Computed values

Mn on Mg's site in MgO (Fm-3m) (charge +1, spin 2, about D4h symmetry, nucleus: Mg with 6 O at 2.07 to 2.12 Å, 2.99 Å from the atom with the most spin, mean of 4 alike) was studied in DD-PBE0 on HSE06 geometries (remark: the isotropic part lacks core polarization), where its isotropic ²⁵Mg hyperfine coupling a equals -0.28 MHz and its axial ²⁵Mg hyperfine coupling b (A∥ = a + 2b) equals -0.18 MHz. Within DD-PBE0 on HSE06 geometries, the (Mg_Al + V_Al) complex in AlN (charge 0, spin 1, about Cs symmetry, nucleus: Mg with 4 N at 2.01 to 2.06 Å, part of the defect, 3.11 Å from the atom with the most spin) (remark: the ground state is unsure; may be spin-contaminated; the isotropic part lacks core polarization) is found to have an isotropic ²⁵Mg hyperfine coupling a of -1.77 MHz and an axial ²⁵Mg hyperfine coupling b (A∥ = a + 2b) of 0.24 MHz. The (Hf_Al + Mg_Al) complex in α-Al2O3 (charge +1, spin 1/2, about C1 symmetry, nucleus: Mg with 6 O at 1.89 to 2.36 Å, part of the defect, 2.36 Å from the atom with the most spin) was studied in DD-PBE0 on HSE06 geometries (remark: the isotropic part lacks core polarization), where its isotropic ²⁵Mg hyperfine coupling a equals 2.06 MHz and its axial ²⁵Mg hyperfine coupling b (A∥ = a + 2b) equals -0.43 MHz. Within HSE, a Mg-on-Si substitution complexed with a vanadium-on-Si substitution in 4H-SiC (No. 186) (4H polytype, charge +1, spin 1, on the hexagonal site of Si and the quasi-cubic site of Si, about Cs symmetry, nucleus: Mg with 4 C at 2.09 to 2.16 Å, part of the defect, 2.12 Å from the atom with the most spin) (remark: the isotropic part lacks core polarization) is found to have an isotropic ²⁵Mg hyperfine coupling a of 11.1 MHz and an axial ²⁵Mg hyperfine coupling b (A∥ = a + 2b) of 1.74 MHz.